PBEsol predicts that O at the 52.2° Σ75 (3 4̄ 0)/(2 1̄1 10) asymmetric GB in bcc Mo (lowest arrangement found, 5.37 solute atoms per nm²) (remark: not checked against measurements; a lower structure may exist) has a segregation energy from its most stable site in bulk Mo (negative if bound) (mean per solute atom) of -2.71 eV.